We ran rev-vdW-DF2//r2SCAN+rVV10 on the reaction Si2Cl6 → Si(SiCl3)Cl2* + Cl* at a full inhibitor layer of aniline (bound by aniline → C6H6N* + ½ H2; 4.5 per nm²) on bare TiN(100) (1.78 nm² cell) (remark: not checked against measurements; the top may be a constrained point on the way into the layer) and found that its ΔE_TS (vs. separated reactants) is 1.73 eV and its transition-state energy difference between the inhibited and uninhibited surfaces (inhibited − uninhibited, each at its best site) is 4.33 eV.
When the reaction MoF6 → MoF5* + F* at a full inhibitor layer of butanethiol (bound by BuSH → C4H9S* + ½ H2; 6.1 per nm²) on clean (110) facet of W (1.48 nm² of surface per supercell) is calculated with r2SCAN+rVV10 (remark: not checked against measurements; from a constrained structure, not a true saddle; other bonds change too; the inhibitors move aside, over an unknown barrier; the top may be a constrained point on the way into the layer), the ΔE_TS (vs. separated reactants) is 0.16 eV and the transition-state energy difference between the inhibited and uninhibited surfaces (inhibited − uninhibited, each at its best site) is 3.40 eV.